Calculated properties

hexagonal boron nitride, C atom occupying a B lattice site, at the measured lattice, charge +1, atom: B with 3 N at 1.42 to 1.49 Å, 2.5 Å from the defect by r2SCAN meta-GGA → B Bader charge q (ground state) 2.22 e, Bader charge difference Δq of B (defective minus pristine crystal) 0.00 e